First-principles data

crystal  symmetry  functional  result
ZnSiN2  I-42d  r2SCAN meta-GGA  highest mode slope 5.1 cm-1/GPa; highest mode Gruneisen parameter 1.24; least Gruneisen parameter of modes from 50 cm-1 0.54; bulk modulus 217 GPa
CaCu3O4  Pm-3n  r2SCAN meta-GGA  highest mode slope 4.5 cm-1/GPa; highest mode Gruneisen parameter 1.38; least Gruneisen parameter of modes from 50 cm-1 0.12; bulk modulus 168 GPa
Ti$_3$Nb$_2$C$_4$  C2/m  r2SCAN meta-GGA  highest mode slope 3.1 cm-1/GPa; highest mode Gruneisen parameter 0.98; least Gruneisen parameter of modes from 50 cm-1 0.28; bulk modulus 221 GPa
LiSbF$_4$  P2$_1$3  r2SCAN meta-GGA  highest mode slope 7.2 cm-1/GPa; highest mode Gruneisen parameter 0.46; least Gruneisen parameter of modes from 50 cm-1 0.15; bulk modulus 37 GPa
Ba$_2$Sb  I4/mmm  r2SCAN+rVV10  highest mode slope 5.3 cm-1/GPa; highest mode Gruneisen parameter 1.20; least Gruneisen parameter of modes from 50 cm-1 -0.4; bulk modulus 26 GPa
TlSbF$_4$  P2$_1$/c  r2SCAN meta-GGA  highest mode slope -6.1 cm-1/GPa; highest mode Gruneisen parameter -0.20; least Gruneisen parameter of modes from 50 cm-1 -1.1; bulk modulus 18 GPa
Ba$_3$Al$_2$Sn$_2$  Immm  r2SCAN meta-GGA  highest mode slope 10.7 cm-1/GPa; highest mode Gruneisen parameter 0.96; least Gruneisen parameter of modes from 50 cm-1 0.81; bulk modulus 33 GPa
BaIn$_2$Te$_4$  Cccm  r2SCAN+rVV10  highest mode slope 4.2 cm-1/GPa; highest mode Gruneisen parameter 0.50; least Gruneisen parameter of modes from 50 cm-1 0.1; bulk modulus 23 GPa
Co2ZrAl  Fm-3m  r2SCAN meta-GGA  highest mode slope 3.3 cm-1/GPa; highest mode Gruneisen parameter 1.66; least Gruneisen parameter of modes from 50 cm-1 1.46; bulk modulus 150 GPa
D019 ZrNi3  P63/mmc  r2SCAN meta-GGA  highest mode slope 3.0 cm-1/GPa; highest mode Gruneisen parameter 2.10; least Gruneisen parameter of modes from 50 cm-1 1.26; bulk modulus 187 GPa
Y$_6$Al$_2$O  Fm$\bar{3}$m  r2SCAN meta-GGA  highest mode slope 11.1 cm-1/GPa; highest mode Gruneisen parameter 2.03; least Gruneisen parameter of modes from 50 cm-1 0.6; bulk modulus 65 GPa
Y6WO12  R-3  r2SCAN meta-GGA  highest mode slope 4.6 cm-1/GPa; highest mode Gruneisen parameter 0.89; least Gruneisen parameter of modes from 50 cm-1 0.77; bulk modulus 156 GPa
AgHg$_2$AlSe$_4$  I$\bar{4}$2m  r2SCAN+rVV10  highest mode slope 8.7 cm-1/GPa; highest mode Gruneisen parameter 1.43; least Gruneisen parameter of modes from 50 cm-1 -0.3; bulk modulus 57 GPa
ScTaO$_4$  Pnc2  r2SCAN meta-GGA  highest mode slope 4.0 cm-1/GPa; highest mode Gruneisen parameter 0.86; least Gruneisen parameter of modes from 50 cm-1 -2.01; bulk modulus 185 GPa
Bi$_2$TiO$_5$  Cmc2$_1$  r2SCAN meta-GGA  highest mode slope -8.8 cm-1/GPa; highest mode Gruneisen parameter -0.39; bulk modulus 39 GPa
EuFe$_4$P$_{12}$  Im$\bar{3}$  r2SCAN meta-GGA  highest mode slope 4.4 cm-1/GPa; highest mode Gruneisen parameter 1.63; least Gruneisen parameter of modes from 50 cm-1 0.33; bulk modulus 157 GPa